TASK gives the Cl-decorated V_As near the interface between Al2O3 and cation-terminated In0.5Ga0.5As(001) (2.0 Å into the In0.5Ga0.5As from interface 1, the upper cation-terminated (001) face of In0.5Ga0.5As against Al2O3) (remark: one site in one model; the same calculation in HSE06 missed its lab check) a (+2/0) charge transition level above the VBM of In0.5Ga0.5As of 0.47 eV.
hybrid DFT (HSE06) predicts that an As vacancy near the interface of In0.5Al0.5As strained in-plane to the In0.5Ga0.5As(001) lattice (2.2 Å into the In0.5Al0.5As from interface 1, at a site bonded to 2 Al + 2 In) (remark: one site in one model; one charge is only metastable; this method missed its lab check) has a (+3/+2) charge transition level above the VBM of In0.5Ga0.5As of -0.03 eV, an E_C − E_t (+3/+2, In0.5Ga0.5As) of 0.55 eV, a (+3/+2) charge transition level above the VBM of In0.5Al0.5As of 0.19 eV, an E_C − E_t (+3/+2, In0.5Al0.5As) of 1.15 eV, a (+3/+1) charge transition level above the VBM of In0.5Ga0.5As of -0.32 eV and an E_C − E_t (+3/+1, In0.5Ga0.5As) of 0.83 eV.
HISS predicts that In-for-P substitution near the interface of pseudomorphic In0.5Ga0.5As on InP(001) (5.2 Å into the InP from interface 1, at a site bonded to 4 In) (remark: one site in one model; one charge is only metastable; not converged with the cell's size; the same calculation in HSE06 missed its lab check) has a (+2/+1) charge transition level above the VBM of In0.5Ga0.5As of -0.23 eV.